Simulation summary

According to PET-OMat-S+D3(BJ) (machine-learned potential), rhombohedral Zn₃BeS₃Se [R3m, rhombohedral] (remark: without LO-TO splitting) has an ω_max(Γ) of 502 cm^-1.
At the SevenNet-l3i5 (machine-learned potential) level, tetragonal PtLaGe₂Si [I4mm, tetragonal] (remark: without LO-TO splitting) shows an ω_max(Γ) of 352 cm^-1.